Computed values

Crystal; Case; Method; Remark; Stable charge with the Fermi level at the VBM of 4H-SiC [e]; Stable charge with the Fermi level at the CBM of 4H-SiC [e]
a C dangling bond (backed by three Si) with added S near the interface of SiO2 on the polar faces of 4H-SiC; 1.0 Å into the 4H-SiC from interface 2, the C face, (000-1), of 4H-SiC against SiO2; hybrid DFT (HSE06); "one site in one model; shallow levels aren't counted; a lower structure may be missing"; 1; -1